When the aqueous-phase reaction between HF and Si(OH)$_3$(CH(SiH$_3$)$_2$) producing SiF(OH)$_3$ and SiH$_3$(CH$_2$SiH$_3$) (1 M undissociated species in pure water, implicit solvent only) is calculated with LC-ωPBE-D3(BJ)/SMD//B3LYP-D4 (remark: checked against only a few measurements; the continuum hydrates HF too weakly), the Δ$_r$G(25 °C) is -116.8 kJ mol⁻¹.

We ran ωB97X-D3(BJ) on gaseous CCl2Br⁺ (singlet, cation of: bromodichloromethyl radical) and found that its zero-point energy E$_{ZP}$ is 0.224 eV.

When ZnEt2 adsorbed on fluorinated bixbyite In2O3(111), with 3.4 bridging F per nm² (associative (non-dissociative) adsorption at 0.56 nm⁻²) is calculated with r2SCAN+rVV10 (remark: at best metastable, as a reacted form is lower in r2SCAN+rVV10; a bond of the surface opens), the distortion energy of the surface on adsorption is 0.51 eV, the adsorbate preparation energy is 0.74 eV, the interaction energy between the distorted adsorbate and distorted surface is -2.59 eV and the dispersion component of the adsorption energy from the nonlocal correlation functional is -0.56 eV.

When (Gd, H) co-doped rutile TiO$_2$ (1 Ti-site Gd and 1 interstitial H in 8 f.u.) (most stable configuration found, fully relaxed cell, P1 symmetry, parent rutile axes a ≤ b, monodomain response at 0 K and fixed strain) is calculated with LDA (remark: the same calculation in r2SCAN+rVV10 missed its lab check; the cell is polar, so this may be a frozen ferroelectric's response; undoped rutile TiO2 comes out much too soft), the smallest principal static dielectric constant ε$_s$,min is 32.4, the middle eigenvalue of ε$_{static}$ is 64.3 and the largest principal static dielectric constant is 80.8.

When the reaction O-H* + RuO4 → O-RuO3(OH)* on Cu$_2$O(100) surface bearing 5.6 bridging OH groups per nm², representing the native oxide of copper (in-plane cell area 1.43 nm²) is calculated with rev-vdW-DF2//r2SCAN+rVV10 (remark: r2SCAN+rVV10 missed its lab check on barriers; a lower path may exist; a structure isn't fully relaxed; an electron probably moves on adsorption; its electronic state is in doubt; the path was followed in a higher electronic state), the activation barrier from the adsorbed state is 0.93 eV.

When phenol adsorbed on clean W(110) surface (lateral cell area 1.13 nm², under 10 Pa of gas) is calculated with transition-state theory on optB88-vdW//r2SCAN+rVV10 (remark: not checked against measurements), the log10 θ$_{eq}$ of the intact molecule at 250 °C, neglecting reactions is 0.0.

When the reaction [C2H3O2]* + Mo(PhEt)2 → [C2H3O2]Mo(PhEt)* + PhEt (Mo(PhEt)2 = bis(ethylbenzene)molybdenum) at a full inhibitor layer of acetic acid (bound by AcOH → C2H3O2* + ½ H2; 5.6 per nm²) on bare TiN(100) slab (lateral cell area 1.78 nm², under 10 Pa of gas) is calculated with transition-state theory on r2SCAN+rVV10 (remark: not checked against measurements; a spectator ligand has slipped on or left its metal; an unconfirmed saddle; with estimated vibrations), the log10 of the net rate per site in s⁻¹ at 150 °C, ignoring competing reactions is -37.5, the log10 of the net rate per site in s⁻¹ at 250 °C, ignoring competing reactions is -30.7 and the log10 of the net rate per site in s⁻¹ at 350 °C, ignoring competing reactions is -26.0.

We ran RPBE on rescaled rev-vdW-DF2 geometries on outward diffusion of F at the Al-terminated γ-TiAl(110) surface (indices of the four-atom cell, 1.5 F atoms/nm², from its most stable site up to 2.15 Å deep to that on the surface) (remark: not checked against measurements) and found that its zero-point-exclusive overall barrier height is 0.40 eV.